DFT results

Crystal & Symmetry & Method & Energy of formation [eV/atom] & lab value \\
\hline
RbAcV$_{2}$O$_{6}$ & P4/mmm, #123 & r2SCAN+U & -2.7 & - \\
SrCu$_{2}$O$_{2}$ & I4$_{1}$/amd, #141 & r2SCANh & -1.5 & - \\
K$_{2}$SiO$_{3}$ & Cmcm, #63 & r²SCAN & -2.5 & K2SiO3 (phase not stated): formation enthalpy -1548.1 kJ/mol, or -2.6741 eV/atom (single crystal, 298.15 K, HF solution calorimetry) \\
TlAl$_{2}$SbO$_{6}$ & C2/m, #12 & r2SCAN+rVV10 & -2.3 & - \\
KCuFeSe$_{2}$ & P2$_{1}$/c, #14 & r²SCAN & -0.7 & - \\
Be$_{2}$MnO$_{3}$ & Cc, #9 & r2SCAN+U & -2.6 & - \\
CuBe$_{2}$AlSe$_{4}$ & I-42m, #121 & r²SCAN & -0.8 & - \\
Cu4Mn5F18 & C2 & r²SCAN & -2.4 & - \\
Fe3Ir & P63/mmc & GGA-PBE & 0.0 & - \\
Cs$_{2}$ScInBr$_{6}$ & Fm-3m, #225 & r2SCAN+rVV10 & -1.8 & - \\
CoNbBr$_{6}$ & P1, #1 & r2SCAN+U+rVV10 & -0.8 & - \\
ThTi$_{2}$N$_{4}$ & R-3m, #166 & r²SCAN & -1.7 & - \\
Cr$_{2}$Ru$_{2}$C & P-3m1, #164 & r²SCAN & 0.1 & - \\
Na3W2Mo2O12 & P4/mmm & r²SCAN & -2.3 & - \\
RaZn2P2 & Pnma & r²SCAN & -0.8 & - \\
Cs2NaCrF6 & R-3m & r²SCAN & -3.2 & - \\
SbNH$_{3}$Cl$_{5}$ & P1, #1 & r2SCAN+D4 & -0.7 & - \\
NpZrC$_{2}$ & P4/nmm, #129 & r²SCAN & -0.6 & - \\
Nb$_{3}$Co$_{5}$Ga & P6$_{3}$/mcm, #193 & r²SCAN & -0.2 & - \\
Cs5GdS4 & P-4m2 & GGA-PBE & -1.3 & - \\
UFeGa & P-62m, #189 & r²SCAN & -0.1 & - \\
NbNiB$_{2}$ & Pnma, #62 & GGA-PBE & -0.4 & - \\
LuO(OH) & Pmn2$_{1}$, #31 & r2SCAN+rVV10 & -2.9 & - \\
CaLaIr$_{7}$ & R-3m, #166 & GGA-PBE & -0.3 & - \\